First-principles data

According to r2SCAN+rVV10, the band of the antisymmetric Mo-O stretch of O bonded to Mo (one mode per cell) at the reacting site after the step N-H* + MoO2Cl2 → N-MoO2Cl* + HCl on fully passivated Si(100)-2×1 with one NH₂ on each dimer atom along one side of the row and one H on each along the other (1.2 nm² surface cell) (remark: not checked against measurements; this method's intensities are noisy on Si and Ge, and weak ones by twofold or more; the product may have lower forms) has an out-of-plane IR intensity per cell of 36 km/mol.
At the r2SCAN+rVV10 level, the band of the O-H stretch of weakly hydrogen-bonded OH bonded to Si (one mode per cell) at the reacting site after the step O-H* + HfCp(NMe2)3 → O-Hf(C5H5)(NMe2)2* + HNMe2 on OH-terminated α-cristobalite SiO₂(101) with 4.9 single Si-OH groups per nm² (1.6 nm² surface cell) (remark: not checked against measurements; the product may have lower forms) shows an out-of-plane IR intensity per cell of 0.2 km/mol.
According to PBEsol, the band of the bend of OH bonded to two Al (the 3rd highest in wavenumber of 3 such; one mode per cell) at the reacting site before the step O-H* + HfI4 → O-HfI3* + HI on OH-terminated α-Al₂O₃(0001) with 15.3 bridging OH nm⁻² (1.4 nm² surface cell) (remark: not checked against measurements; less sure, as it couples to atoms that were held) has an out-of-plane IR intensity per cell of 4.7 km/mol.
According to r2SCAN+rVV10, the band of the umbrella of CH3 bonded to Si (3 modes per cell) at the reacting site after the step O-H* + SiMe3(NMe2) → O-SiMe3* + HNMe2 on hydroxylated monoclinic HfO₂(1̄11) slab carrying 2.3 bridging and 2.3 terminal OH groups per square nanometer (1.3 nm² surface cell) (remark: not checked against measurements; the product may have lower forms) has an out-of-plane IR intensity per cell of 13 km/mol.
According to PBEsol, the band of the antisymmetric Mo-F stretch of F bonded to Mo (mixed with the wag of NH2 bonded to Si; motion of the slab's own bonds; 5 modes per cell) at the reacting site before the step N-MoF5* + NH3 → N-MoF4(NH2)* + HF (earlier: MoF6 binds at N-H and loses F as HF; one surface proton had also moved) on β-Si₃N₄(0001) with surface densities of 6.0 nm⁻² for NH₂ and 6.0 nm⁻² for NH (1.5 nm² surface cell) (remark: not checked against measurements; less sure, as it couples to atoms that were held; rough, from few k-points) has a sum of the two in-plane components of the infrared intensity per cell of 810 km/mol.